{"compound": "CaNb3O6", "space_group": "Immm, no. 71", "method": "GGA-PBEsol", "N(E) within ~0.4 eV of EF [states/eV per atom]": 0.399}
{"compound": "Nb6Mo2CoNi3Cu4", "space_group": "Fmm2, no. 42", "method": "HSE", "remark": "doubtful: it includes the strain energy of another functional's geometry", "E_form [eV per atom]": 0.1}
{"compound": "Y5PtZn4", "space_group": "P4/mmm, no. 123", "method": "r²SCAN", "computed bandgap energy [eV]": 0.0}
{"compound": "ScTa2Ga4(101) surface", "space_group": "I4/mmm, no. 139", "system": "t_film = 4.2 Å", "method": "GGA-PBEsol", "N(E) within ~0.2 eV of EF [states/eV per atom]": 0.884}
{"compound": "NiAs-type AlAs", "space_group": "P6_3/mmc, no. 194", "method": "DFT-LDA", "N(E) within ~0.4 eV of EF [states/eV per atom]": 0.239}
{"compound": "BaIrPtO6", "space_group": "P312", "method": "GGA-PBEsol", "average volume per atom [Å^3/atom]": 15}
{"compound": "Ca2InGaN2", "space_group": "P4mm, no. 99", "system": "neutral vacancy on the Ga sublattice (VGa), relative to the pure elements, supercell of 24 atoms", "method": "r²SCAN+SOC", "remark": "doubtful: it includes the strain energy of another functional's geometry", "formation enthalpy [eV]": 2.8}
{"compound": "Bi2OSF2", "space_group": "Pmc2_1, no. 26", "system": "Sn atom occupying a Bi lattice site (SnBi) (7-fold site), 1 in every 8 substituted", "method": "r²SCAN", "net spin magnetisation per cell [μB]": 1, "largest local spin magnetic moment μ_spin [μB]": 0.162}
{"compound": "MnRh3Ga2", "space_group": "P2/m", "method": "AM05", "net spin moment [μ_B/atom]": 0.7}
{"compound": "SrAu5Zn", "system": "(100) surface slab, roughly 11 Å in thickness, outermost Au sites occupied by Pd", "method": "r²SCAN", "remark": "doubtful", "N(E) within ~0.2 eV of EF [states/eV per atom]": 0.367}
{"compound": "BaLaSi2(100) surface", "space_group": "Cmcm, no. 63", "system": "t_film = 11.4 Å", "method": "r²SCAN", "N(E) within ~0.2 eV of EF [states/eV per atom]": 0.683}
{"compound": "Ga3NAsSb", "space_group": "Imm2", "method": "HISS", "computed bandgap energy [eV]": 0.0}